DFT results

When the reaction O-H* + SnCl4 → O-SnCl3* + HCl (first ligand exchange) on hydroxylated monoclinic HfO2(-111), with 2.3 terminal OH and 2.3 bridging OH per nm² (1.31 nm² cell) is calculated with HSE06-D3(BJ)//r²SCAN+rVV10 (remark: not checked against measurements), the energy of adsorption of the unreacted species (exothermic taken as negative) is -2.17 eV, the reaction energy from separated reactants to separated products is -0.96 eV, the E(separated products) − E(separated reactants) at the best site found is -1.10 eV, the reaction energy ΔE from non-interacting reactants to adsorbed products, desorption not included is -1.62 eV and the ΔE_des (gaseous product) is 0.66 eV.

We ran r²SCAN with HSE06 band edges on an interstitial cobalt atom in Al3InAs4 [P-43m] (an ordered alloy) (remark: a lower state may be missing) and found that its lowest stable defect charge state is -1 e.

We ran r²SCAN+rVV10//rev-vdW-DF2 on TaBr5 adsorbed on Al-terminated Al3Ta(110) precovered with 7.2 CH3 per nm² (1.4 nm² cell) (remark: the same calculation in rev-vdW-DF2 missed its lab check on clean surfaces; an adsorbed state may be short-lived; the layer has a lower arrangement that the search missed) and found that its energy of adsorption (negative = exothermic) is -0.61 eV.

When Ca+Si co-substituted rocksalt Al0.67Sc0.33N (cation-site fractions: 2.08% Ca, 2.08% Si) (stress-free, one quasi-random Al30Sc16SiCaN48 cell) is calculated with r²SCAN+rVV10 (remark: not checked against measurements), the a lattice parameter is 4.228 angstrom.

We ran DFT (r2SCAN) on Pd migration by the vacancy mechanism in NbSi2 [P6222] (on Si's site, paired with a vacancy of Si) and found that its Bader charge on Pd at the saddle point is -0.87 e, its transition-state palladium magnetic moment is 0 μB, its defect relaxation volume in the saddle-point configuration is 5.9 Å^3, its minimum Pd-Si distance at the transition state is 2.44 angstrom and its minimum Pd-Nb distance at the transition state is 2.69 angstrom.

When the reaction CH3CH(CH3)OH* → CH3C(CH3)OH* + H* on Mo(110) precovered with 1.1 PhMe per nm² (1.75 nm² cell) is calculated with r²SCAN+rVV10//rev-vdW-DF2 (remark: the same calculation in rev-vdW-DF2 missed its lab check on clean surfaces' barriers; any barrier to entering the layer is left out), the transition-state energy relative to the gas-phase reactant is -0.15 eV.

We ran DFT (r2SCAN) on C on Si's site near the interface of SiO2 on the polar faces of 4H-SiC (1.3 Å into the amorphous SiO2 from interface 2, the C face, (000-1), of 4H-SiC against SiO2, at a site bonded to 4 O) (remark: one site in one model; includes a wider rearrangement of the stack; involves a charge that breaks a bond of the interface's own; the same calculation in HSE06 missed its lab check) and found that its effective Hubbard correlation energy U of the defect at charge -1 is 0.12 eV.

We ran ωB97M-V/SMD//B3LYP-D4 on the aqueous cleavage of the Si-Br bond of Si(SiH3)3-Br (a cluster model of silicon after a halogen's etch) by OH⁻ (6 further explicit waters, etchant at 1 mol/L, direct path with no adduct) (remark: this method missed its lab check; rough, as its top isn't a saddle) and found that its gas-phase electronic energy term in the Gibbs free energy barrier ΔG‡ at 25 °C is -58.3 kJ mol⁻¹, its continuum solvation contribution to ΔG‡ at 25 °C is 34.3 kJ mol⁻¹, its contribution of the zero-point energy change to the free energy of activation at 25 °C is 4.2 kJ mol⁻¹, its thermal enthalpy contribution to ΔG‡ at 25 °C is 2.7 kJ mol⁻¹ and its −TΔ‡S (25 °C) is 46.8 kJ mol⁻¹.